Calculations on a surface W atom (bonded to H and 10 W, and to Al of the adsorbate; level with the adsorbate-free surface's top heavy atom) beside the adsorbed product of the step AlHMe2 → AlMe2* + H* on clean W(110) surface (areal coverage of 0.88 per square nanometer) with RPBE ΔSCF on r²SCAN+rVV10 geometries (remark: its lab check passed, but had no case like this; the product may have lower forms) yield a W 4f7/2 binding energy (referenced to the Fermi level, calibrated to one measured line) of 31.24 eV and a W 4f7/2 BE shift from the substrate signal of -0.15 eV.